bilayer of a-HfO<sub>2</sub> on top of a-InGaZnO<sub>4</sub>, Hf atom (bonded to 7 O at 1.99 to 2.43 Å; 4.0 Å from the defect's centre; 0.4 Å into the amorphous HfO2 from the interface) at a Ga vacancy with added 2 H (charge +2; spin moment 1 μB; 2.3 Å into the amorphous InGaZnO4 from the interface) in a stack / hybrid DFT (HSE06) (remark: one small model of the interface; includes a wider rearrangement of the stack; atoms move off their sites) / IAO partial charge on Hf in the ground state 1.58 e
1L WS<sub>2</sub> covered by amorphous HfO<sub>2</sub>, Hf atom (bonded to 5 O at 2.07 to 2.17 Å and 1 Hf at 3.42 Å; 1.9 Å from the defect's centre; 5.0 Å into the amorphous HfO2 from the interface) at an O vacancy (charge 0; 3.2 Å into the amorphous HfO2 from the interface) in a stack / HSE06 on HSE06+D3(BJ) geometries (remark: one small model of the interface) / IAO partial charge on Hf in the ground state 1.27 e
HfO<sub>2</sub> on (001)-oriented Si, Hf atom (bonded to 6 O at 2.00 to 2.22 Å; 2.7 Å from the defect's centre; 2.9 Å into the amorphous HfO2 from the interface) at an O vacancy with added H (charge +3; 0.5 Å into the amorphous HfO2 from the interface) in a stack / hybrid DFT (HSE06) (remark: one small model of the interface; includes a wider rearrangement of the stack; atoms move off their sites; the passivant doesn't stay bonded at the defect) / IAO partial charge on Hf in the ground state 1.55 e
bilayer of a-HfO<sub>2</sub> on top of a-Al<sub>2</sub>O<sub>3</sub>, Hf atom (bonded to 7 O at 1.99 to 2.43 Å; 2.7 Å from the defect's centre; 1.0 Å into the amorphous HfO2 from the interface) at interstitial H (charge +1; 0.7 Å into the amorphous HfO2 from the interface) in a stack / hybrid DFT (HSE06) (remark: one small model of the interface; includes a wider rearrangement of the stack) / IAO partial charge on Hf in the ground state 1.59 e